[HSE06 ΔSCF on r²SCAN+rVV10 geometries] amorphous Si3N4 bearing 4.3 NH2 groups and 4.3 NH groups per square nanometer, surface N atom (bonded to H and 2 Si, and to Al of the adsorbate; donating an H bond to N; 1.0 Å below the adsorbate-free surface's top heavy atom) beside intact adsorbed AlCl3, adsorbate coverage of 0.86 per nm² (remark: its lab check passed, but had no case like this; one small patch, and a learned potential made the glass; the surface is metastable, as it has a lower form): nitrogen 1s ionisation energy referred to the adsorbate-free surface's vacuum level after calibration against a single measured line = 402.53 eV, nitrogen 1s core-electron binding energy shift (ΔCEBE) from the same level in the substrate = 1.46 eV